When K3CuTe2 in R32 is calculated with HSE06 under pressure (with r²SCAN's cells and pressures), the derivative of the HSE06 energy gap with respect to ln V is -2.43 eV and the volume deformation potential a$_{V}$ of the smallest direct HSE06 gap is -2.93 eV. We ran HSE06 under pressure (with r²SCAN+rVV10's cells and pressures) on Rb2AgInCl6 double perovskite in Fm-3m and found that its derivative of the HSE06 energy gap with respect to ln V is 1.24 eV and its volume deformation potential a$_{V}$ of the smallest direct HSE06 gap is 1.24 eV. When K3Na2Se4I in R-3m is calculated with HSE06 under pressure (with r²SCAN+rVV10's cells and pressures), the derivative of the HSE06 energy gap with respect to ln V is -0.06 eV and the volume deformation potential a$_{V}$ of the smallest direct HSE06 gap is -0.06 eV. We ran HSE06, on r²SCAN+rVV10's cells on trigonal CsAu$_{3}$S$_{2}$ in No. 164 and found that its derivative of the HSE06 energy gap with respect to ln V is 3.09 eV and its rate of change of the HSE06 band gap with pressure is -175.8 meV per GPa. When Cs2OsO4F2 in R3 is calculated with HSE06 under pressure (with r²SCAN's cells and pressures), the derivative of the HSE06 energy gap with respect to ln V is 1.28 eV and the volume deformation potential a$_{V}$ of the smallest direct HSE06 gap is 0.65 eV. When Cs2Rb2BeP2 in R-3m is calculated with HSE06, on r²SCAN+rVV10's cells, the derivative of the HSE06 energy gap with respect to ln V is -3.48 eV and the rate of change of the HSE06 band gap with pressure is 206.3 meV per GPa. We ran HSE06 under pressure (with r²SCAN's cells and pressures) on monoclinic Cs$_{2}$AgTaSe$_{4}$ in No. 5 and found that its derivative of the HSE06 energy gap with respect to ln V is 0.31 eV and its volume deformation potential a$_{V}$ of the smallest direct HSE06 gap is 0.40 eV. We ran HSE06 under pressure (with r²SCAN+rVV10's cells and pressures) on trigonal YAgZn$_{2}$Te$_{4}$ in No. 156 and found that its derivative of the HSE06 energy gap with respect to ln V is 2.88 eV and its volume deformation potential a$_{V}$ of the smallest direct HSE06 gap is -1.13 eV. When hexagonal Cs$_{3}$SeS$_{2}$ in No. 189 is calculated with HSE06 under pressure (with r²SCAN+rVV10's cells and pressures), the derivative of the HSE06 energy gap with respect to ln V is 2.66 eV and the volume deformation potential a$_{V}$ of the smallest direct HSE06 gap is 1.02 eV. We ran HSE06, on r²SCAN+rVV10's cells on Tl2SeCl6 in Fm-3m and found that its derivative of the HSE06 energy gap with respect to ln V is 2.72 eV and its rate of change of the HSE06 band gap with pressure is -113.3 meV per GPa. When Cs$_{2}$AgSbCl$_{6}$ double perovskite is calculated with HSE06 under pressure (with r²SCAN+rVV10's cells and pressures), the derivative of the HSE06 energy gap with respect to ln V is 2.65 eV and the volume deformation potential a$_{V}$ of the smallest direct HSE06 gap is 0.79 eV. We ran HSE06, on r²SCAN+rVV10's cells on cubic Rb$_{2}$Ba$_{2}$Te$_{3}$ in No. 199 and found that its derivative of the HSE06 energy gap with respect to ln V is 0.46 eV and its rate of change of the HSE06 band gap with pressure is -18.0 meV per GPa. We ran HSE06 under pressure (with r²SCAN's cells and pressures) on tetragonal Cs$_{2}$Na$_{4}$Te$_{3}$ in No. 139 and found that its derivative of the HSE06 energy gap with respect to ln V is -3.03 eV and its volume deformation potential a$_{V}$ of the smallest direct HSE06 gap is -3.36 eV. We ran HSE06 under pressure (with r²SCAN+rVV10's cells and pressures) on Cs5AuAs2 in R-3m and found that its derivative of the HSE06 energy gap with respect to ln V is 1.78 eV. When K2NaS3 in Amm2 is calculated with HSE06 under pressure (with r²SCAN+rVV10's cells and pressures), the derivative of the HSE06 energy gap with respect to ln V is 0.57 eV and the volume deformation potential a$_{V}$ of the smallest direct HSE06 gap is 0.06 eV. When PdCs2I6 in Fm-3m is calculated with HSE06 under pressure (with r²SCAN+rVV10's cells and pressures), the derivative of the HSE06 energy gap with respect to ln V is 3.15 eV and the volume deformation potential a$_{V}$ of the smallest direct HSE06 gap is 3.05 eV. When tetragonal RbCdBrCl$_{2}$ in No. 127 is calculated with HSE06 under pressure (with PBEsol's cells and pressures), the derivative of the HSE06 energy gap with respect to ln V is -3.65 eV and the volume deformation potential a$_{V}$ of the smallest direct HSE06 gap is -3.64 eV. We ran HSE06 under pressure (with r²SCAN+rVV10's cells and pressures) on rhombohedral Cs$_{2}$OsO$_{4}$Cl$_{2}$ in No. 160 and found that its derivative of the HSE06 energy gap with respect to ln V is -1.68 eV and its volume deformation potential a$_{V}$ of the smallest direct HSE06 gap is -1.74 eV. We ran HSE06 under pressure (with r²SCAN's cells and pressures) on AgZnF3 in Pm-3m and found that its derivative of the HSE06 energy gap with respect to ln V is 1.88 eV and its volume deformation potential a$_{V}$ of the smallest direct HSE06 gap is -1.26 eV. We ran HSE06, on r²SCAN's cells on tetragonal Sn$_{5}$N$_{2}$Se$_{10}$ in No. 82 and found that its derivative of the HSE06 energy gap with respect to ln V is 1.34 eV. When tetragonal Cs$_{2}$PbBr$_{4}$ in No. 139 is calculated with HSE06, on r²SCAN+rVV10's cells, the derivative of the HSE06 energy gap with respect to ln V is 2.90 eV and the rate of change of the HSE06 band gap with pressure is -169.0 meV per GPa. When rhombohedral Cs$_{3}$OCl in No. 148 is calculated with HSE06 under pressure (with r²SCAN's cells and pressures), the derivative of the HSE06 energy gap with respect to ln V is -3.83 eV and the volume deformation potential a$_{V}$ of the smallest direct HSE06 gap is -4.33 eV. When Cs2AgBiI6 in P-3m1 is calculated with HSE06 under pressure (with r²SCAN+rVV10's cells and pressures), the derivative of the HSE06 energy gap with respect to ln V is 3.19 eV and the volume deformation potential a$_{V}$ of the smallest direct HSE06 gap is 2.98 eV. When InSb is calculated with HSE06 under pressure (with r²SCAN+rVV10's cells and pressures), the derivative of the HSE06 energy gap with respect to ln V is -6.59 eV and the volume deformation potential a$_{V}$ of the smallest direct HSE06 gap is -6.59 eV.